First-principles data

crystal & symmetry & case & functional & result \\
\hline
Zr2SiGe & Pmc21 & 1 + 1 superlattice & PET-MAD-S 1.6 (machine-learned potential) & bulk modulus 122 GPa \\
trigonal CsRbZn$_{2}$SbP & P3m1 & m/n superlattice, m = 1, n = 1 & DFT (PBEsol) & calculated band gap 0.0 eV \\